Simulation summary

crystal	functional	VBM of BaAgP relative to NbRuSb [eV]	CBM of BaAgP relative to NbRuSb [eV]
BaAgP(10-12) [P63/mmc]/NbRuSb(110) [F-43m] heterointerface	r2SCAN+rVV10 with HSE06 band edges	0.29	0.03